{"formula": "Y3AgO6", "sg": "P2/m, monoclinic", "xc": "r2SCAN", "Y-site bond distance averaged over the first neighbor shell [Å]": 2.338}